Within r2SCAN, a neutral Cu interstitial in Cs2Rb2OBr2 (I4/mmm) (35-atom cell, from the pure elements) is found to have a defect formation energy of 2.54 eV.